[r²SCAN+rVV10//rev-vdW-DF2] reaction Ti(CH3)CpCl2* → TiCpCl2* + CH3* on Al-terminated γ-TiAl(110) (remark: this method puts whole depositions too far uphill; the energy of spin polarization is rev-vdW-DF2's; the slab's lower magnetic state isn't used): Δ_rE for separately adsorbed species = -0.53 eV
[r2SCAN] amorphous indium gallium zinc oxide with an atomic ratio of In:Ga:Zn = 5:1:3, O atom (bonded to 3 In and 1 Zn; 3.13 Å from the defect) at an O vacancy holding one H (charge -1; as H on metal; the missing O was bonded to 1 Ga and 2 Zn; nearest metals Zn at 2.0 Å, Zn at 2.0 Å, Ga at 2.1 Å, In at 2.6 Å and Ga at 3.3 Å) (remark: not checked against measurements; a learned potential made the glass; metals trap two of the electrons, and in HSE06 such forms are almost never as stable as charge +1; without the cell's charged background, about 0.2 eV higher per unit of positive charge; with the core hole its sign may differ): initial-state chemical shift of the O 1s binding energy from its mean in the defect-free film = -0.15 eV, defect-induced initial-state shift in the O 1s binding energy of the same atom = 0.06 eV
[HSE06 on r²SCAN+rVV10 geometries] layered hexagonal (held flat) AlN with Mg on 12.5% of the cation sites and Mo on 4.17% of the cation sites, stress-free, one quasi-random Al40Mg6Mo2N48 cell (remark: this method missed its lab check): calculated VBM–CBM gap (counting any defect levels) = 1.31 eV
[r2SCAN] amorphous indium gallium zinc oxide with an atomic ratio of In:Ga:Zn = 2:1:3, In atom (neighbours O at 2.10, 2.12, 2.16, 2.26 and 2.31 Å; nearest metal Ga at 3.10 Å; 2.56 Å from the defect) at interstitial H (charge +1; as a hydroxyl; nearest metals Ga at 2.4 Å, In at 2.6 Å, In at 2.7 Å, In at 2.8 Å and In at 3.1 Å) (remark: not checked against measurements; a learned potential made the glass; without the cell's charged background, about 0.2 eV higher per unit of positive charge; with the core hole its sign may differ): initial-state chemical shift of the In 1s binding energy from its mean in the defect-free film = 0.61 eV, defect-induced initial-state shift in the In 1s binding energy of the same atom = 0.30 eV
[r²SCAN+rVV10] freestanding Hf₀.₅Zr₀.₅O₂ membrane with (110) faces and 8 cation layers, derived from the polar oIII polymorph (Pca2_1), [001] polar axis, Hf and Zr on alternating atomic planes, HCl adsorbed on both surfaces at 1 per 37 Å² each (remark: the same calculation in HSE06 missed its lab check; sensitive to the arrangement of H; the k-mesh can miss a band edge): ionization energy from the bulk VBM averaged over both surfaces = 8.11 eV
[LAK on r²SCAN geometries] amorphous InGaZnO₄ quenched at 270 K/ps, O atom (bonded to 1 In, 1 Ga and 1 Zn; 3.29 Å from the defect) at interstitial H (charge +1; as a hydroxyl; nearest metals Ga at 2.5 Å, Ga at 2.6 Å, Ga at 2.7 Å, In at 2.8 Å and Zn at 2.8 Å) (remark: such values missed their lab check; a learned potential made the glass): ¹⁷O C_Q = 3.64 MHz
[HSE06 (partly with r²SCAN force constants) + T-matrix and Boltzmann transport] 4H-silicon carbide, phosphorus interstitial defect, 4H structure, charge state +3, defect density 1e20 cm^-3, 300 K, BTE-RTA, electron-phonon scattering not included (remark: the same calculation in r2SCAN missed its lab check on dopants that give free carriers; the defect's scattering is probably a little low; from a small supercell, whose images affect the defect strongly): frequency at which the cumulative κ_L reaches 50% of its total = 3.5 THz, phonon mean free path Λ corresponding to a normalized cumulative thermal conductivity of 50% = 1400 nm
[TASK] interstitial silver near the interface between amorphous HfO₂ and the underlying amorphous In₃GaZn₂O₈, 0.5 Å into the amorphous In3GaZn2O8 from interface 2, bonded to 4 O at charge +3, bonded to 3 O + 1 Zn at charge +1 (remark: one site in one model; one charge is only metastable; the glass itself may hold the carrier; includes a wider rearrangement of the stack; the same calculation in HSE06 missed its lab check): Fermi level above the amorphous In₃GaZn₂O₈ VBM at which charge states +3 and +2 have equal formation energy = -0.02 eV
[ωB97M-V//ωB97X-D3(BJ)] dissociative electron attachment to gas-phase SeO₂ yielding SeO⁻ + O (remark: not checked against measurements): thermochemical threshold E_th(0 K) = 2.53 eV
[RPBE on r²SCAN geometries] Ta-site Bi in amorphous Ta₂N, mean value over the sites sampled (remark: not checked against measurements; a learned potential made the glass): substitution energy relative to bulk Bi and bulk Ta = 3.19 eV
[scalar-relativistic Hartree-Fock] an isolated pair of neutral Ni and Ba atoms, lowest electronic state found, relative to the separate atoms (remark: not checked against measurements): interatomic potential energy U(r) at r = 0.7 Å = 718.6 eV, interatomic potential energy U(r) at r = 0.8 Å = 429.4 eV, interatomic potential energy U(r) at r = 0.9 Å = 257.1 eV, interatomic potential energy U(r) at r = 1 Å = 156.1 eV, interatomic potential energy U(r) at r = 1.1 Å = 97.16 eV, interatomic potential energy U(r) at r = 1.2 Å = 62.06 eV
[optB88-vdW//r²SCAN+rVV10] SiOCH model surface of methylated a-SiO₂ (2.8 Si-CH₃/nm², 1.4 OH/nm²), reaction [C2H3O2]* + Ru(dmpd)2 → dmpd* + [C2H3O2]Ru(dmpd) (Ru(dmpd)2 = bis(2,4-dimethylpentadienyl)ruthenium) at a full inhibitor layer of acetic acid (bound by AcOH + OH* → C2H3O2* + H2O; 0.7 per nm²), A = 1.45 nm² per cell (remark: not checked against measurements; a higher saddle may lie on the way; a spectator ligand has slipped on or left its metal; from a constrained structure, not a true saddle; one patch of a glass that a learned potential made; the slab may have a lower form): ΔE_TS (vs. separated reactants) = 2.71 eV, activation barrier from the adsorbed state = 3.55 eV